Simulation summary

amorphous phase of InGaZnO4 (3 K/ps quench), O atom (bonded to 2 In, 1 Ga and 1 Zn; 2.70 Å from the defect) at an O vacancy with one H 3.4 Å away (charge -1; as H on metal; the missing O was bonded to 2 Ga and 2 Zn; the metals nearest to the vacant site are Zn at 1.3 Å, Zn at 1.6 Å, Ga at 2.3 Å, In at 2.8 Å and Ga at 3.2 Å) by LAK on r2SCAN geometries (remark: such values missed their lab check; a learned potential made the glass; it may ionize in a larger cell; metals trap two of the electrons, and in HSE06 such forms are almost never as stable as charge +1) -> ¹⁷O C_Q 3.51 MHz
indium zinc oxide (amorphous, 5 In per 1 Zn), O atom (bonded to 4 In; 2.99 Å from the defect) at interstitial H (charge +1; as a hydroxyl; nearest metals In at 2.6 Å, In at 2.8 Å, In at 2.9 Å, In at 2.9 Å and In at 3.1 Å) by LAK on r2SCAN geometries (remark: such values missed their lab check; a learned potential made the glass) -> ¹⁷O C_Q 3.04 MHz